Simulation summary

We ran GGA-PBE on TiCoCu2 [Pmmm] (ε_[100] = -0.75%, uniaxial) and found that its lattice constant a is 2.573 Å, its lattice constant b is 3.957 Å, its lattice constant c is 4.900 Å, its density is 7.785 g/cm³, its mean distance to the nearest neighbour is 2.404 Å and its shortest distance from Co to its first shell of neighbours is 2.450 Å.
When Hf2ZrSiO8 [P-4m2] (at 1.5 GPa) is calculated with GGA-PBE, the lattice constant a is 3.491 Å, the lattice constant c is 10.66 Å, the density is 7.721 g/cm³, the mean distance to the nearest neighbour is 1.988 Å and the mean distance from the Si site to its 4 nearest neighbours is 1.916 Å.